TaSi2 (Fddd)
functional: PBEsol
near-Fermi-level density of states (DOS, window half-width ≈ 0.4 eV): 0.305 states/eV per atom
frequency of the highest optical mode at Γ in the computed cell: 420.0 cm-1

Cd6STe5 (P-3m1)
functional: r2SCAN+rVV10+SOC
remark: doubtful
near-Fermi-level density of states (DOS, window half-width ≈ 0.4 eV): 0.312 states/eV per atom

Nb4V2Cu3Au (Amm2)
functional: r2SCAN+SOC
near-Fermi-level density of states (DOS, window half-width ≈ 0.4 eV): 0.651 states/eV per atom

Fe3N2 (I4/mmm), +1.5% uniaxial strain along [100], other dimensions held
functional: rev-vdW-DF2
remark: not the ground state
near-Fermi-level density of states (DOS, window half-width ≈ 0.4 eV): 1.193 states/eV per atom
maximum spin magnetic moment on a single atom: 2.502 μB

TaVCu6Zn4 (I4/mmm), +2.4% shear strain between [110] and [001]
functional: r2SCAN
near-Fermi-level density of states (DOS, window half-width ≈ 0.4 eV): 0.472 states/eV per atom
strain energy E_s: 2.294 meV atom⁻¹
shearing stress (τ): 2.411 GPa

Hf4Ta2Nb2Si3Ge (C2)
functional: PBEsol
remark: doubtful: it relaxed to a cell whose proportions differ from the given one's by over 8%
near-Fermi-level density of states (DOS, window half-width ≈ 0.4 eV): 0.485 states/eV per atom
frequency of the highest optical mode at Γ in the computed cell: 369.1 cm-1
energy of mixing ΔE_mix (reference states: Hf2TaNbGe2 and Hf2TaNbSi2, both in space group Immm): -0.278 meV atom⁻¹

Ba3SrIn4N4 (I4mm)
functional: PBEsol
near-Fermi-level density of states (DOS, window half-width ≈ 0.4 eV): 0.231 states/eV per atom
arithmetic mean of the Voigt and Reuss shear moduli: 27.50 GPa
VRH-averaged elastic modulus E: 70.78 GPa
frequency of the highest optical mode at Γ in the computed cell: 565.6 cm-1
energy of mixing ΔE_mix (reference states: SrInN and BaInN, both in space group P4/nmm): 12.44 meV atom⁻¹
Poisson's ratio (Hill): 0.287

Ti2Mo2Se5Te3 (P3m1), +3% biaxial strain in the (0001) plane, other dimensions held
functional: SCAN
near-Fermi-level density of states (DOS, window half-width ≈ 0.4 eV): 0.319 states/eV per atom

TiSe2 (Pbcn), -0.8% biaxial strain in the (001) plane
functional: PBEsol
remark: doubtful
near-Fermi-level density of states (DOS, window half-width ≈ 0.4 eV): 0.404 states/eV per atom

TiNb5W2Al4 (I4mm), +3.6% shear strain between [110] and [001]
functional: r2SCAN+SOC
near-Fermi-level density of states (DOS, window half-width ≈ 0.4 eV): 0.667 states/eV per atom
strain energy E_s: 4.649 meV atom⁻¹
shearing stress (τ): 2.528 GPa

Cu5Ag (P2/m)
functional: LDA (VWN)
near-Fermi-level density of states (DOS, window half-width ≈ 0.4 eV): 0.308 states/eV per atom

W2O2Cl5F (C2/m)
functional: LDA
near-Fermi-level density of states (DOS, window half-width ≈ 0.4 eV): 0.620 states/eV per atom